Computed values

rSCAN gives dhcp Pd a calculated E_gap of 0.00 eV. In experiments on Pd (phase not stated), the band gap is 0 eV (a metal, no gap).
r2SCAN predicts that AuGeSb in F-43m (remark: doubtful: two programs disagree under PBEsol) has an optical constant n at 193 nm of 0.923.
r2SCAN predicts that Nb2CoNiSi4 in Pm has a formation energy of -0.45 eV per atom.
HSE06 gives Sc2Rh4ZnAl in P4/mmm a formation energy of -1.19 eV per atom.